{"compound": "NbSiO4", "space_group": "I41/amd", "method": "r2SCAN+rVV10", "magnetic moment per atom [μ_B/atom]": 0.00}